- ThW2SiC in Cmcm: DFT (r2SCAN) bulk modulus B 210 GPa
- gallium subsulfide in P-3m1: r2SCAN+rVV10 bulk modulus B 53 GPa